Calculated properties

## BaSrFe4O8 (P-31m), double counting: following, kelvin: 600
r²SCAN+DMFT at 600 K results
magnetic-ion share of the DMFT DOS at the gap edge where that share is smaller (0 if gapless or if a wide band sets the gap): 57 %

## In2O(PO4) (No. 12)
DD-RSH-CAM with spin-orbit coupling results
calculated bandgap: 4.18 eV

## AgSc5S8 (No. 216)
r2SCAN results
modulus of rigidity: 23 GPa
Young's modulus (Y): 63.5 GPa

## CsAsCl4(0 0 1) (No. 4)
r2SCAN results
γ_surf: 0.06 J m⁻²

## Zr2Mo2C3 (No. 166)
derived from our DFT code (r²SCAN) and from the RPA on formation and cohesion (on r²SCAN's orbitals) results
random-phase approximation energy of formation relative to the DFT value: -0.023 eV/atom

## Sc3TaN4 (No. 65)
r2SCAN results
incompressibility: 248 GPa

## MgMo2O4 (No. 119)
r2SCAN results
maximum local magnetic moment: 0.86 μ_B
J_s: 0.00 T

## pyrite-type magnesium peroxide
derived from our DFT code (r²SCAN) and from diffusion Monte Carlo on cohesion (with LDA's fixed nodes) results
volumetric cohesive energy E_coh/V calculated with diffusion QMC: 0.447 eV/Å³

## Heusler Fe2VAl, compare: elements
PBEsol results
PBEsol equilibrium volume: 11.21 Å³ per atom
PBEsol formation energy: -0.453 eV/atom

## Cs2NaSb (No. 63)
HSE06 results
calculated bandgap: 1.01 eV

## Ba2Pd12Ge7 (P-6)
r2SCAN results
net magnetization: 0.00 μ_B/atom

## KAs4O6(N3) (No. 191)
HSE06 results
calculated bandgap: 4.12 eV

## Ba2La2CoTe2O12 (No. 148)
r2SCAN results
volumetric mass density: 6.73 g/cm^3
formation energy with respect to competing phases: 1 meV/atom
cohesive energy (E_coh): 5.33 eV/atom

## Y2FeCo2 (Immm)
r2SCAN results
incompressibility: 92 GPa

## Li2RhO3 (lithium rhodate(IV)) (No. 12), bands: r2scan, kelvin: 600
r²SCAN+DMFT on the frontier bands at 600 K, paramagnetic results
long-time local moment m_z (frontier-band DMFT, PM phase): 1 μ_B

## NaCrSi2O6(2 2 -1) (No. 15)
r²SCAN+U results
γ_surf: 1.28 J m⁻²

## Ba2SiTe4 (No. 11)
HSE06 results
calculated bandgap: 1.77 eV

## Ge2Te3 (No. 5)
HSE06 results
calculated bandgap: 1.52 eV

## NiCuAl (No. 164)
derived from ABINIT (r²SCAN) and from the RPA on formation and cohesion (on r²SCAN's orbitals) results
random-phase approximation energy of formation relative to the DFT value: 0.03 eV/atom

## Ca3YNi8 (No. 160)
r2SCAN results
modulus of rigidity: 42 GPa
Young's modulus (Y): 113 GPa

## Tl2HgSnTe4 (No. 121)
a photovoltaic cell's simulation (drift-diffusion, with HSE06's gap and AMSET on r²SCAN's bands) results
PCE under solar illumination: 2.04 %
FF (solar illumination): 43 %
short-circuit photocurrent normalised to incident solar power: 366 mA/W
PV cell open circuit voltage under solar irradiation: 0.13 V

## Mg2GaSbO6 (No. 146)
r2SCAN results
cell volume per atom: 10.4 Å³ per atom

## farringtonite trimagnesium phosphate(0 1 1)
r2SCAN results
γ_surf: 0.76 J m⁻²

## FeIrO4(1 0 0) (No. 109)
r2SCAN results
work function φ: 6.31 eV